Ga3 Pt2 (P-3m1), on the lattice of Pt2Cu3 by DFT (PBE) => average DOS within approximately ±0.2 eV of the Fermi level 0.212 states/eV per atom
C1 N2 V1 Zr2 (I4mm) by DFT (PBEsol) => average DOS within approximately ±0.2 eV of the Fermi level 0.565 states/eV per atom, spin polarisation in the vicinity of the Fermi level 18.75 %, largest on-site spin moment 0.402 Bohr magnetons
Ge1 Hf2 (I4/mcm), +1.5% biaxial strain in the (001) plane, other dimensions held by DFT (PBEsol) => average DOS within approximately ±0.2 eV of the Fermi level 0.401 states/eV per atom, ħω_p (directional average) 3.664 eV, bare in-plane plasma frequency ωp,ab 2.706 eV, Drude plasma frequency for light polarized along c 5.062 eV, direction-averaged ρλ 18.70 10⁻¹⁶ Ω m², basal-plane resistivity scaling figure of merit (ρ0λ) 31.40 10⁻¹⁶ Ω m²
Cu1 Sc1 Sn1 (F-43m) by r2SCAN meta-GGA => average DOS within approximately ±0.2 eV of the Fermi level 0.141 states/eV per atom
beta-LiAl (Fd-3m) by DFT (PBEsol) => average DOS within approximately ±0.2 eV of the Fermi level 0.180 states/eV per atom, average band velocity magnitude at EF 5.512 10⁵ m/s
AlB2-type HfB2 (P6/mmm) by DFT (PBEsol) => average DOS within approximately ±0.2 eV of the Fermi level 0.099 states/eV per atom, ħω_p (directional average) 4.732 eV, bare in-plane plasma frequency ωp,ab 4.813 eV, Drude plasma frequency for light polarized along c 4.566 eV, direction-averaged ρλ 21.63 10⁻¹⁶ Ω m², basal-plane resistivity scaling figure of merit (ρ0λ) 20.91 10⁻¹⁶ Ω m²
A15 V3Ge (Pm-3n) by LDA (VWN) => average DOS within approximately ±0.2 eV of the Fermi level 1.512 states/eV per atom
Al3 Zr1 (Pm-3m), on the lattice of ZrIr3 by DFT (PBEsol) => average DOS within approximately ±0.2 eV of the Fermi level 0.406 states/eV per atom, average band velocity magnitude at EF 7.825 10⁵ m/s
Cr3Si-type Nb3Sb, -3.6% uniaxial strain along [001] by r2SCAN meta-GGA (remark: doubtful) => average DOS within approximately ±0.2 eV of the Fermi level 0.428 states/eV per atom
Si2 Zr1 (Fddd) by DFT (PBE) => average DOS within approximately ±0.2 eV of the Fermi level 0.335 states/eV per atom
AlB2-type ZrB2 by r2SCAN+SOC => average DOS within approximately ±0.2 eV of the Fermi level 0.100 states/eV per atom
fcc La by WC => average DOS within approximately ±0.2 eV of the Fermi level 1.878 states/eV per atom, average band velocity magnitude at EF 4.318 10⁵ m/s
C2 Nb1 Ti1 (R-3m) by r2SCAN meta-GGA => average DOS within approximately ±0.2 eV of the Fermi level 0.304 states/eV per atom, average band velocity magnitude at EF 6.516 10⁵ m/s
Ca1 Ir1 Si3 (I4mm) by r2SCAN+rVV10 => average DOS within approximately ±0.2 eV of the Fermi level 0.363 states/eV per atom
TaNbN (P4/nmm) by DFT (PBE) => average DOS within approximately ±0.2 eV of the Fermi level 0.604 states/eV per atom
HfZr2CN2 (P-3m1), on the lattice of HfNb2CN2 by DFT (PBE) => average DOS within approximately ±0.2 eV of the Fermi level 0.264 states/eV per atom